{"formula": "amorphous Hf0.5Zr0.5O2 on an amorphous SiO2 substrate", "case": "Zr atom (bonded to 6 O at 2.05 to 2.38 Å; 2.1 Å from the defect's centre; 4.9 Å into the amorphous Hf0.5Zr0.5O2 from the other interface) at an O vacancy (charge -2; 5.6 Å into the amorphous Hf0.5Zr0.5O2 from the interface) in a stack", "xc": "HSE06 ΔSCF", "remark": "atoms' shifts narrowly missed their lab check; one small model of the interface; includes a wider rearrangement of the stack", "Zr 3d core-level shift (CLS) referenced to the same atom in the defect-free cell [eV]": -2.22}